Calculated properties

Within r²SCAN+rVV10//rev-vdW-DF2, ZrBr₂ adsorbate on D0₂₃-type ZrAl₃(110), Al termination (remark: the same calculation in rev-vdW-DF2 missed its lab check) is found to have a formation energy relative to Zr(s), HBr(g) and H₂(g) of -4.45 eV.